Calculated properties

When wolframite-type ScNbO4 [P2/c] (+2% biaxial strain in the (001) plane) is calculated with rSCAN, the effective mass of electrons is 1.71 m0. We ran revPBE on Ti3GeO8 [P2] (on the lattice of Sn3GeO8) and found that its effective mass of electrons is 1.50 m0.